When Cd substituting for Bi (site 2 of 2) in Sr2Bi2O5 (Pnma) (1 in 8) is calculated with GGA-PBEsol (remark: doubtful: the moment doesn't fit the electron count, so bands are partly filled on this k-mesh), the theoretical largest energy gap near the Fermi level is 1.976 eV and the theoretical E$_{gap}$ (HOMO-LUMO) is 0.000 eV.
When Fe substituting for Mg (site 2 of 3) in wadsleyite (Mg2SiO4) (Imma) (1 in 16) is calculated with HSE, the theoretical largest energy gap near the Fermi level is 4.170 eV, the theoretical E$_{gap}$ (HOMO-LUMO) is 4.170 eV, the net spin magnetization integrated over the cell is 4 μ_B and the maximum local spin moment is 3.544 μ_B. Experimentally, undoped Mg2SiO4 (forsterite, Pnma) has a band gap of 8.7 eV (300 K, normal-incidence specular reflectance).
When the Se$_{S}$ defect in trigonal francium silver sulfide (FrAg$_3$S$_2$) (P$\bar{3}$m1, #164) (1-in-12 replacement) is calculated with DSH, the theoretical largest energy gap near the Fermi level is 3.934 eV and the theoretical E$_{gap}$ (HOMO-LUMO) is 3.934 eV.
We ran DD-r²SCANH on the Cl$_{F}$ defect in rhombohedral sodium lithium molybdenum fluoride (NaLi$_2$MoF$_6$) (R$\bar{3}$, #148) (1-in-24 replacement) and found that its theoretical largest energy gap near the Fermi level is 7.995 eV, its theoretical E$_{gap}$ (HOMO-LUMO) is 7.995 eV, its net spin magnetization integrated over the cell is 12 μ_B and its maximum local spin moment is 2.042 μ_B.